crystal  case  theory  remark  zinc-67 quadrupolar coupling C_Q [MHz]
a-InGaZnO4 model prepared by cooling at 270 K/ps  Zn atom (bonded to 4 O at 1.92 to 2.09 Å), defect-free, quenched sample 2  r²SCAN with semicore states  such values missed their lab check; a learned potential made the glass; the sign means little, as η is near 1  -24.0